First-principles data

cubic gallium monoarsenide (F-43m, cubic), As vacancy at the Ga-type core of the pure-edge Lomer dislocation, Burgers vector 1/2⟨110⟩, line along ⟨110⟩, glide plane (001), core structure: 5/7 ring, one defect per 16.0 Å of line
functional: HSE06 on r2SCAN geometries
remark: the same calculation in r2SCAN missed its lab check in Si; may be much too strong, as the cell's other dislocations add to the shear; includes the potential of a charged line, which depends on the cell; the crystal between the cell's cores is strongly sheared
Eb to the dislocation (Eb > 0 attractive), EF − E_VBM = 0.28 eV: 2.32 eV
Eb to the dislocation (Eb > 0 attractive), EF − E_VBM = 0.69 eV: 2.32 eV